First-principles data

r2SCAN meta-GGA predicts that ZrTaAl4 (space group No. 216) has a calculated energy gap of 0.00 eV.
HSE06+D3(BJ) predicts that Zr3Ti3Te4 (space group No. 38) has a cell volume per atom of 21.5 Å³ per atom.
DFT (PBEsol) gives rock-salt CaTe (space group Fm-3m) a K0 of 41 GPa. Experimentally, it has a bulk modulus of 42 GPa (rock-salt).
rigid-ion Morse (force field) predicts that MgZnO2 (space group No. 115) (-4.5% biaxial strain in the (001) plane) has an energy difference ΔE with respect to the unstrained lattice of 13.75 meV/atom and an average in-plane stress (tensile positive) of -4.553 GPa.
PET-OMat-S (machine-learned potential) gives NbNiSi (space group P63mc) a VRH shear modulus G of 86.94 GPa, an isotropic Young's modulus in the Voigt–Reuss–Hill (VRH) scheme of 226.3 GPa, an elastic stiffness c11 of 300.9 GPa, an elastic stiffness c12 of 133.0 GPa, an elastic stiffness c13 of 146.1 GPa and an elastic stiffness c33 of 260.3 GPa.
vdW-DF2 gives Rb2CdF4 (space group No. 139) (remark: doubtful) a directionally averaged hole effective mass (harmonic mean) of 1.814 m₀.
SevenNet-l3i5+D3(BJ) (machine-learned potential) gives ScAl2CNO (space group No. 166) a softest optical mode frequency at q = 0 (negative if unstable) of 107.3 cm⁻¹.
r2SCAN meta-GGA predicts that alpha′-Ag3In (+0.5% uniaxial strain along [111]) has a mean density of states in a window of roughly ±0.2 eV centred on EF of 0.290 states/eV per atom and a mean Fermi velocity ⟨vF⟩ of 12.69 10⁵ m/s.